[rSCAN] KSc₂Br₆ [#162]: density of states N(E) averaged over approximately EF ± 0.2 eV = 1.132 states/eV per atom
[r²SCAN+D3(BJ)] C₅H₁₂N₂S [#14], at 2 GPa (remark: doubtful: two programs disagree under rVV10): mh* (harmonic average over directions) = 3.076 m₀
[DFT (PBEsol)] Sn3Ge2SiN8 [R3m]: CBM effective mass = 0.21 m₀
[DFT (PBEsol)] Cu₂MgSiSSe₃ [#8]: extinction coefficient at 193 nm = 2.026